Simulation summary

U4BN3 (Pm-3m); r2SCAN; volume: 15.4 Å³ per atom
rhombohedral NiCaF6 (#148); r2SCAN; volume: 12.8 Å³ per atom